Al (100)/CaSnF6 (01-12) stack by r2SCAN+rVV10 with HSE06 band edges (remark: this method failed a lab check: a barrier's change between two metals on one substrate) -> Schottky barrier height for electrons 0.509 eV, Schottky barrier height for holes 7.46 eV
V (110) on a VH2 (111) substrate by r2SCAN+rVV10 -> interface separation energy 4.17 J/m^2, minimum distance across the interface d_min 1.79 Å, CPD 0.378 eV
Bi3In4Sb (space group P-43m) by r2SCAN+rVV10 -> ΔE_f -0.08 eV per atom
Y5Si3 (10-10) on an AgAlO2 (10-10) substrate by r2SCAN+rVV10 (remark: this method failed a lab check: work of separation) -> interface separation energy 3.10 J/m^2
TiN (100) on a cubic LaAlO3 (110) substrate by r2SCAN+rVV10 (remark: this method failed a lab check: work of separation) -> interface separation energy 1.28 J/m^2
Ba3MgNb2O9 (01-11) on a BaSnO3 (100) substrate by r2SCAN+rVV10 -> interface separation energy 2.96 J/m^2, minimum distance across the interface d_min 2.01 Å, interface dipole -2.13 eV
Nb3Ge (110) on a c-BN (110) substrate by r2SCAN+rVV10 (remark: this method failed a lab check: work of separation) -> interface separation energy 2.55 J/m^2
Hf3Te2 (001)/4H SiC (11-20) stack by r2SCAN+rVV10 with HSE06 band edges (remark: this method failed a lab check: a barrier's change between two metals on one substrate) -> Schottky barrier height for electrons 1.97 eV, Schottky barrier height for holes 1.17 eV
TaC (100) on a Ge2Sb2Te5 (0001) substrate by r2SCAN+rVV10 (remark: this method failed a lab check: work of separation) -> interface separation energy 0.633 J/m^2
NbTiC2 (space group R-3m) by r2SCAN -> magnetic moment 0.00 μB per atom
YNi2 (100) on a Mo2C (111) substrate, lattice match 2 by r2SCAN+rVV10 -> interface separation energy 3.94 J/m^2, minimum distance across the interface d_min 1.89 Å, CPD -0.00676 eV
Pm-3m CoGa(110) on Fm-3m K2O(110), fit 3 by r2SCAN+rVV10 -> minimum distance across the interface d_min 1.89 Å, interface dipole 3.29 eV
Cu (111)/AlPO4 (0001) stack by r2SCAN+rVV10 with HSE06 band edges (remark: this method failed a lab check: a barrier's change between two metals on one substrate) -> Schottky barrier height for electrons 3.19 eV, Schottky barrier height for holes 4.65 eV
Fm-3m ZrO2(111) on P-3m1 MgO2H2(0001) by r2SCAN+rVV10 with HSE06 band edges -> valence-band edge of ZrO2 above that of MgO2H2 -1.72 eV, conduction-band edge of ZrO2 above that of MgO2H2 -3.27 eV
zinc-blende ZnTe by an estimate of the branch point (r2SCAN) -> E_CNL − E_V 0.80 eV
In0.4375Ga0.5625As0.5625P0.4375/GaAs0.5625P0.4375 on GaAs(001) by HSE06 + spin-orbit coupling -> conduction-band edge of GaAs0.5625P0.4375 above that of In0.4375Ga0.5625As0.5625P0.4375 0.361 eV, valence-band edge of In0.4375Ga0.5625As0.5625P0.4375 above that of GaAs0.5625P0.4375 0.0295 eV, calculated bandgap of In0.4375Ga0.5625As0.5625P0.4375 1.28 eV, calculated bandgap of GaAs0.5625P0.4375 1.67 eV